Simulation summary

Calculations on SrAuZn (space group P-6m2) with DFT (PBEsol) yield a crystal density of 7.99 g/cm³ and a N(EF) of 0.53 per eV per atom.

Calculations on scandium lead nitride (Sc3PbN) (space group Pm-3m) with r2SCAN meta-GGA yield a crystal density of 6.61 g/cm³, an energy relative to competing phases of 10 meV/atom, an atomisation energy per atom of 5.13 eV atom⁻¹ and a N(EF) of 0.62 per eV per atom.

With r²SCAN+rVV10, we obtain for SrC4O4 (space group P4/m) a crystal density of 2.85 g/cm³, an energy relative to competing phases of 409 meV/atom and an atomisation energy per atom of 6.13 eV atom⁻¹.

With r²SCAN+rVV10, we obtain for sodium arsenide (Na3As) (space group P63/mmc) a crystal density of 2.45 g/cm³, an energy relative to competing phases of -240 meV/atom and an atomisation energy per atom of 2.16 eV atom⁻¹. Experimentally, it has a density of 2.328 g/cm³ (hexagonal).

Calculations on cobalt ruthenium zinc boride (CoRuZnB2) (space group Amm2) with r²SCAN+rVV10 yield a crystal density of 8.45 g/cm³, an energy relative to competing phases of 108 meV/atom, an atomisation energy per atom of 5.37 eV atom⁻¹ and a N(EF) of 0.35 per eV per atom.

Calculations on HgZn3Se4 (space group Pmm2) with r²SCAN+rVV10 yield a crystal density of 6.19 g/cm³, an energy relative to competing phases of 16 meV/atom and an atomisation energy per atom of 2.74 eV atom⁻¹.

Calculations on MgAuIn4 (space group P4/nbm) with r2SCAN meta-GGA yield a crystal density of 8.17 g/cm³, an atomisation energy per atom of 2.63 eV atom⁻¹ and a N(EF) of 0.32 per eV per atom.

With rev-vdW-DF2, we obtain for ordered AlI1.5Br1.5 (space group Cm) a crystal density of 4.45 g/cm³.

Calculations on NaAgF4 (space group I4/mcm) with r2SCAN meta-GGA yield a crystal density of 4.35 g/cm³, an energy relative to competing phases of -87 meV/atom and an atomisation energy per atom of 3.13 eV atom⁻¹. Measurements on it find a density of 4.23 g/cm³ (KBrF4 type, powder, X-ray density).

With r2SCAN meta-GGA, we obtain for RbLiO (space group P4/nmm) a crystal density of 3.05 g/cm³, an energy relative to competing phases of 134 meV/atom and an atomisation energy per atom of 3.11 eV atom⁻¹.

With r2SCAN meta-GGA, we obtain for NaNO3 (space group P-62c) a crystal density of 2.16 g/cm³, an energy relative to competing phases of 38 meV/atom and an atomisation energy per atom of 3.84 eV atom⁻¹. In the lab, NaNO3 (R-3c) shows a density of 2.26 g/cm³ (293 to 298 K) and a cohesive energy of 1795.4 kJ/mol (298 K).

Calculations on tin fluoride (SnF3) (space group R-3) with r2SCAN meta-GGA yield a crystal density of 4.29 g/cm³, an energy relative to competing phases of 29 meV/atom and an atomisation energy per atom of 4.05 eV atom⁻¹.

Calculations on RbK2OI (space group P4/mmm) with r²SCAN+rVV10 yield a crystal density of 3.32 g/cm³ and an atomisation energy per atom of 2.81 eV atom⁻¹.

Calculations on CsLaP4O12 (space group P21) with r2SCAN meta-GGA yield a crystal density of 3.28 g/cm³, an energy relative to competing phases of -17 meV/atom and an atomisation energy per atom of 5.57 eV atom⁻¹.

With r²SCAN+rVV10, we obtain for Ba2Pb intermetallic (space group I4/mmm) a crystal density of 5.96 g/cm³, an energy relative to competing phases of 153 meV/atom, an atomisation energy per atom of 3.11 eV atom⁻¹ and a N(EF) of 0.75 per eV per atom.

Calculations on Lu3Sc2Ga3O12 garnet with r2SCAN meta-GGA yield a crystal density of 7.13 g/cm³, an energy relative to competing phases of -2 meV/atom and an atomisation energy per atom of 6.40 eV atom⁻¹.